DFT results

| formula | space group | system | theory | result |
|---|---|---|---|---|
| ZrSeS | P21/m | T = 600 K | r2SCAN+rVV10 | lattice thermal conductivity 3.8 W m⁻¹ K⁻¹; lattice thermal conductivity κl in the absence of isotopic disorder 3.8 W m⁻¹ K⁻¹; lattice thermal conductivity at a grain size of 100 nm 2.7 W m⁻¹ K⁻¹; lattice heat diffusivity 2.3 mm²/s; volumetric heat capacity at constant volume 1.66 MJ/(m³ K); heat-capacity-weighted mean anharmonic linewidth relative to frequency (%) 7.8 |
| SrGaTaO5 | C2/c | T = 300 K | DFT-r2SCAN | lattice thermal conductivity 4.0 W m⁻¹ K⁻¹; lattice thermal conductivity κl in the absence of isotopic disorder 4.0 W m⁻¹ K⁻¹; lattice thermal conductivity at a grain size of 100 nm 3.0 W m⁻¹ K⁻¹; lattice heat diffusivity 1.7 mm²/s; volumetric heat capacity at constant volume 2.34 MJ/(m³ K); heat-capacity-weighted mean anharmonic linewidth relative to frequency (%) 2.6 |
| LiYW2O8 | P2/c | T = 300 K | DFT-r2SCAN | lattice thermal conductivity along the a axis 2.6 W m⁻¹ K⁻¹; κL,b 1.3 W m⁻¹ K⁻¹; lattice part of the thermal conductivity along c 1.9 W m⁻¹ K⁻¹ |
| AgZrSi2O7 | C2 | T = 300 K | DFT-r2SCAN | lattice thermal conductivity along the a axis 2.1 W m⁻¹ K⁻¹; κL,b 2.0 W m⁻¹ K⁻¹; lattice part of the thermal conductivity along c 2.3 W m⁻¹ K⁻¹ |